C9H7N3 in P-1, triclinic by r2SCAN with spin–orbit coupling => valence spin splitting 0.00 meV, valence spin splitting coefficient α 0.00 eV Å, conduction spin splitting 0.00 meV, conduction spin splitting coefficient α 0.00 eV Å
MgAl2GeN4 in I-42m by r2SCAN with spin–orbit coupling => valence spin splitting 0.00 meV, conduction spin splitting 0.00 meV